crystal	case	theory	remark	result
2L BN (parallel stacking, Ab Bc → Ab Ca sliding)	at -4% biaxial strain, sites lettered from the bottom, anions in capitals	optB86b-vdW	not checked against measurements	peak interlayer shear stress τ_max 262 MPa
bilayer of PtSSe (S-Pt-Se from the bottom) sliding from AbC AcB to AbC BaC stacking	sites lettered from the bottom, anions in capitals	LDA	not checked against measurements	peak shear stress τ_max, sliding from the AbC BaC stacking 855 MPa